First-principles data

In2AsP at +0.6% strain
functional: PBEsol
energy above the binaries: 5.9 meV per atom

CsLa2Th2Ni4 in Immm, No. 71, (010) slab, another termination, nonmagnetic calculation
functional: r²SCAN+rVV10
surface energy: 0.28 J/m²

−1.5% strained Si(111) with a mixed 2:1 H/SH termination
functional: r²SCAN
ionisation potential: 4.87 eV
electron affinity: 4.25 eV

Pd2P in P-62m
functional: r2SCAN
density: 9.39 g/cm³
energy above competing phases: 80 meV/atom
cohesive energy: 4.29 eV/atom
states at Fermi level: 0.57 per eV per atom

La3ThCN3 in Pm-3m, (310) surface
functional: r2SCAN
surface energy: 0.80 J/m²

HfO2: polar orthorhombic HfO2 with 1 Al, 1 La and 1 O added, and 2 Hf removed, in charge state −2, structure 74b6f4
functional: PBEsol
energy from the start: -0.31 eV

bismuth oxysulfide in Pnnm, No. 58
functional: r²SCAN+rVV10
energy of formation: -1.11 eV per atom

SiO2 cancrinite framework at a temperature of 338 K and a pressure of 3 bar
functional: PBE-D3(BJ)
energy above the quartz form: 10.4 kJ/mol per T

Os2Pt2Ag in P-3m1
functional: BEEF-vdW
energy of formation: 0.04 eV per atom

CeNiSi in I41md, No. 109
functional: r2SCAN
density: 6.65 g/cm³
energy above competing phases: 3 meV/atom
cohesive energy: 5.17 eV/atom
states at Fermi level: 1.29 per eV per atom

CsSrAl5Sn in P4/nmm, No. 129
functional: r²SCAN+rVV10
energy of formation: -0.24 eV per atom

Si: the Si(001) surface with 1 Cl and 2 F added, and 1 Si removed, structure ce1566
functional: r2SCAN
energy from the start: -0.17 eV

Li2BeO2 in I-42d, No. 122, (112) slab
functional: r2SCAN
surface energy: 0.79 J/m²

LiTh2CCl2 in P-3m1, No. 164, face: (0 0 1)
functional: r²SCAN, with faces that PET-OMat relaxed and DFT didn't
formation energy of a 5 nm particle, from slabs that a learned potential alone relaxed: -1.344 eV per atom

LaAuAl in Pnma, No. 62
functional: r2SCAN
energy of formation: -0.80 eV per atom

Mg2ScAlO5 in P63/mmc, No. 194
functional: DD-r²SCANH
excess of the least direct gap over the band gap by DD-r2SCANH: 0.00 eV